Crystal & Space group & System & experiment & Method & Remark & Ionization potential (IP) [eV] \\
\hline
Hf$_{5}$S$_{5}$Se$_{3}$Te$_{2}$ & Cm, monoclinic & 2D slab, number of layers: 2 & - & optPBE-vdW & doubtful & 5.24 \\
(11$\bar{2}$0) InAl$_{2}$P$_{2}$Sb surface & P3m1, trigonal & 4.1 Å thin film & - & r²SCAN+SOC & - & 5.73 \\
(11$\bar{2}$0) InSiO$_{3}$ surface & P$\bar{3}$1m, trigonal & 9.5 Å thin film & - & DFT-LDA & - & 7.33 \\
CsSnFBr2 & P21/m & (010) surface, 13.1 Å film & - & HISS+SOC & doubtful: the cells may differ in a second way, such as a distortion that only some of them made, so their differences needn't come from the stated change & 6.23 \\
(100) Mg$_{2}$HgZnS$_{4}$ surface & I$\bar{4}$2m, tetragonal & 14.2 Å thin film & - & r²SCAN & - & 6.13 \\
KCNSe & Pbcm & (010) surface, 6.7 Å film & - & r²SCAN & - & 5.97 \\
(11$\bar{2}$0) ZnInAsTe surface & R3m, rhombohedral & 8.6 Å thin film & - & GGA-PBEsol & - & 5.05 \\
LiCrBr$_{4}$ & P2/m, monoclinic & 2D slab, number of layers: 3 & - & vdW-DF-C09 & - & 5.98 \\
(11$\bar{2}$0) FrNbF$_{6}$ surface & R$\bar{3}$, rhombohedral & 8.1 Å thin film & - & GGA-PBEsol & - & 9.49 \\
(10$\bar{1}$0) barium hafnium sulfide surface & R$\bar{3}$c, rhombohedral & 6.1 Å thin film & - & GGA-PBEsol & - & 5.67 \\
(100) Si$_{2}$GeSn surface & P2/m, monoclinic & hydrogen-terminated film, 6.7 Å thick & - & HSE & - & 4.65 \\
(100) In$_{4}$GaP$_{4}$Sb surface & Imm2, orthorhombic & 6.3 Å thin film & - & r²SCAN & - & 4.68 \\
Cd3SSeTe & Cc, No. 9 & (010) surface, slab thickness = 7.5 Å & - & EV93 & - & 5.24 \\
(001) cesium diiodobromide surface & Pnma, orthorhombic & 4.8 Å thin film & - & r²SCAN & - & 6.32 \\
(110) lithium aluminium oxide surface & I4$_{1}$/amd, tetragonal & 6.9 Å thin film & - & LAK & - & 5.86 \\
(11$\bar{2}$0) magnesium monoxide surface & P6$_{3}$mc, hexagonal & 8.1 Å thin film & MgO (Fm-3m): ionisation energy = 6.7 eV (MIES) & BEEF-vdW & - & 5.71 \\